α-cristobalite SiO$_{2}$(101) surface with 4.9 single silanol groups per nm², C atom (in C6H16MoN3; bonded to 3 H and C; one of 3 alike) of the adsorbed product of the step O-Mo(NtBu)2(NMe2)* → O-Mo(NtBu)(NMe2)(NH)* + Me2C=CH2 (earlier: Mo(NtBu)2(NMe2)2 binds at O-H and loses NMe2 as HNMe2), coverage 0.61 per nm² by HSE06 ΔSCF on r2SCAN+rVV10 geometries (remark: its lab check passed, but had no case like this; the product may have lower forms) → core-level C 1s binding energy (from the vacuum level of the adsorbate-free surface, calibrated to one measured line) 290.36 eV
amorphous Al$_{2}$O$_{3}$ with 7.2 F atoms/nm², C atom (bonded to 3 H and In; one of 2 alike) of intact adsorbed InMe3, coverage 0.90 per nm² by HSE06 ΔSCF on r2SCAN+rVV10 geometries (remark: its lab check passed, but had no case like this; one small patch, and a learned potential made the glass; the surface is metastable, as it has a lower form; at best metastable, as a reacted form is lower; a bond of the surface opens) → core-level C 1s binding energy (from the vacuum level of the adsorbate-free surface, calibrated to one measured line) 290.73 eV
bare amorphous InGaZnO4, C atom (bonded to 3 H and Si; C-Si 1.85 Å) of intact adsorbed SiMe3(NHSiMe3), coverage 0.86 per nm² by PBEsol ΔSCF on r2SCAN+rVV10 geometries (remark: its lab check passed, but had no case like this; one small patch, and a learned potential made the glass; a bond of the surface opens) → core-level C 1s binding energy (from the vacuum level of the adsorbate-free surface, calibrated to one measured line) 289.24 eV
bare Ru(0001) surface, C atom (bonded to O and 2 C, and to Ru of the surface) of intact adsorbed acetone, coverage 0.99 per nm² by PBEsol ΔSCF on r2SCAN+rVV10 geometries → core-level C 1s binding energy (from the Fermi level, calibrated to one measured line) 285.35 eV